Simulation summary

Ag(C4H4N2)(NO2) in No. 15, CB electrons / HSE06 with spin–orbit coupling / Seebeck coefficient at 300 K (doping 1e+18 per cm³): -537 μV/K / Seebeck coefficient at 300 K (doping 1e+19 per cm³): -340 μV/K / Seebeck coefficient at 300 K (doping 1e+20 per cm³): -161 μV/K / Seebeck coefficient at 300 K (doping 1e+21 per cm³): -72 μV/K